DFT results

- wurtzite aluminum nitride, Mg_Al-Y_Al pair, charge 0, spin 1/2, about Cs symmetry, nucleus: Al with 4 N at 1.85 to 1.88 Å, 1.87 Å from the atom with the most spin, mean of 2 alike: DD-PBE0 on HSE06 geometries quadrupole coupling eQVzz/h of ²⁷Al -5.21 MHz, net spin on the atom (in its Voronoi cell) -0.004 electrons
- sapphire (alumina), Nb_Al, charge -1, spin 3/2, about C3 symmetry, nucleus: Al with 6 O at 1.81 to 1.98 Å, 3.55 Å from the atom with the most spin, mean of 3 alike: DD-PBE0 on HSE06 geometries quadrupole coupling eQVzz/h of ²⁷Al -4.56 MHz, net spin on the atom (in its Voronoi cell) 0.004 electrons